DFT results

Al16Si2B6O37 (C2/m) | r²SCAN | compression modulus 169 GPa
Ru₂Y₃Ca (P4/mmm) | r²SCAN | real part of the dielectric constant at a wavelength of 633 nm -3.8 | imaginary part of the dielectric function at 633 nm 13
Au₄Hf₃Ge₂ (P6̄2m) | r²SCAN | Hf 5d partial density of states at the Fermi level per eV per Hf atom 0.53 | Au 5d partial density of states at the Fermi level per eV per Au atom 0.058 | Ge 4s partial density of states at the Fermi level per eV per Ge atom 0.004 | Ge 4p partial density of states at the Fermi level per eV per Ge atom 0.095
ordered Hf₁.₅Zr₀.₅Rh (P4/mmm) | r²SCAN | volume per atom 19 Å^3/atom
SnCuPtPd (I4̄m2) | r²SCAN (remark: metallic, and in good metals electrons carry most of the heat) | electron thermal conductivity k_e at room temperature (WF law) 92 W/m·K | bulk modulus divided by modulus of rigidity 3.83 | v_l 4.28 km/s | S-wave velocity V_S 1.88 km/s | v_m 2.13 km/s | Θ_D 254 K | minimum lattice thermal conductivity κ_min 0.72 W/m·K
Bi₂AuRh (P3̄m1) | r²SCAN | elastic constant C11 125 GPa | elastic constant C12 82.9 GPa | elastic constant C13 71.4 GPa | elastic constant C33 163 GPa | elastic constant C44 23.2 GPa | elastic constant C14 5.1 GPa
MnPt2Al8 (Immm) | r²SCAN | 3d-projected electron count per Mn site in the occupied bands 5.9 | Mn 3d-band center vs. E_F (occupied states) -2.71 eV | 5d-projected electron count per Pt site in the occupied bands 9.0 | Pt 5d-band center vs. E_F (occupied states) -5.17 eV | 3p-projected electron count per Al site in the occupied bands 2.2 | Al 3p-band center vs. E_F (occupied states) -4.83 eV
TiMnO₃ (C2/m) | HSE | calculated VBM–CBM gap 3.7 eV
Ho2CrS4 (Pca21) | r²SCAN | CBM effective mass 0.64 m₀
ordered LaMg₀.₅Zn₁.₅Ga₂ (P4̄m2) | r²SCAN | avg. Bader charge (La) 1.45 e | avg. Bader charge (Mg) 1.48 e | avg. Bader charge (Zn) -0.39 e | avg. Bader charge (Ga) -0.80 e
Y2Ir2Ga3 (C2/m) | r²SCAN | intraband plasma frequency 4.11 eV | rms band velocity at the Fermi level 5.23 ×10⁵ m/s | ρλ 16.4 ×10⁻¹⁶ Ω m² | ω_p,min 3.54 eV | maximum Drude plasma frequency 4.62 eV | figure of merit ρλ along the optimal transport axis 14.3 ×10⁻¹⁶ Ω m²
Rb4NaHg3F12 (Im-3m) | r²SCAN | elastic constant C11 77.5 GPa | elastic constant C12 32.7 GPa | elastic constant C44 12.4 GPa
RhSr₄I₃ (P2/c) | r2SCAN+rVV10 | avg. Bader charge (Sr) 1.31 e | avg. Bader charge (Rh) -2.52 e | avg. Bader charge (I) -0.91 e
TaRuRhCu (F-43m) | r²SCAN | avg. Bader charge (Ta) 1.45 e | avg. Bader charge (Ru) -0.68 e | avg. Bader charge (Rh) -0.81 e | avg. Bader charge (Cu) 0.04 e
Pd₂FeSc₃ (P4/mmm) | r²SCAN | d_NN(Sc–Fe) 2.78 angstrom | d_NN(Sc–Pd) 2.81 angstrom
Zn₃Ca₃Si (C2/m) | r²SCAN | ⟨V_Bader⟩(Ca) 15.7 Å³ | ⟨V_Bader⟩(Zn) 29.1 Å³ | ⟨V_Bader⟩(Si) 27.9 Å³